Computed values

formula; symmetry; theory; maximum long-time d-shell magnetic moment in the paramagnetic phase [μB]; max. d-shell μ_inst [μB]
MnInAgTe2; No. 119; PBEsol+DMFT; 4.709; 4.741